At the rev-vdW-DF2 level, Co(EtCp)2 adsorbed on Co(0001) shows a smallest bond length between C of the adsorbate and Co of the surface of 2.17 Å, a smallest bond length between H of the adsorbate and Co of the surface of 1.84 Å, a maximum C–C bond distance in the adsorbate of 1.53 Å and a longest cobalt-carbon bond length in the adsorbate of 2.23 Å.